First-principles data

HfN (hafnium nitride) [No. 225], interstitial O diffusion, P_H₂O = P_H₂ = 1 bar, hypothetical dilute solution with compound formation suppressed
functional: r2SCAN+rVV10 + harmonic transition-state theory on rescaled r2SCAN geometries and vibrations
remark: not checked against measurements
log₁₀[Φ/(atoms m⁻¹ s⁻¹)] at 100 °C: -32.5
log₁₀[Φ/(atoms m⁻¹ s⁻¹)] at 400 °C: -8.8
log₁₀[Φ/(atoms m⁻¹ s⁻¹)] at 800 °C: 2.3

Si(111), with one CH3 on each top Si atom, etch step (*Si)3Si(CH3) + H2O(g) + H2O(g) → (*Si)3Si(OH) + CH4(g) + H2O(g) (H2O replacing CH3, with a second H2O as the proton's relay), 1.15 nm² cell
functional: r2SCAN+rVV10
r(Si–O) (newly formed bond, product): 1.69 Å